r²SCAN gives a Si dangling bond (backed by two Si and one Ge, a centre of the Pb family) near the interface of SiO$_{2}$ on Si$_{0.75}$Ge$_{0.25}$(001) with the in-plane lattice parameter of the Si$_{0.75}$Ge$_{0.25}$ fixed to that of Si (0.9 Å into the Si0.75Ge0.25 from interface 1, total charge -1, reaction: Si-H → bare Si + H in a nearby bond) (remark: one path at one site in one model; the bonds that change differ from those named; the same calculation in HSE06 missed its lab check) an energy of the transition state relative to the neutral passivated site alone and an electron at the conduction edge of Si0.75Ge0.25 of 2.65 eV.